{"compound": "initially clean Ag(111) after adsorption of 10.4 S atoms per nm²", "system": "surface unit cell of 0.86 nm²", "method": "r²SCAN+rVV10", "remark": "a rebuilt layer, which a real surface needn't reach; from a provisional projection", "ICOHP_avg before modification (unbroken backbonds to Ag neighbors, lifted surface Ag coordinated to 2 added S) [eV]": -0.65, "average back-bond ICOHP after modification (intact bonds to Ag only, lifted surface Ag coordinated to 2 added S) [eV]": -0.34}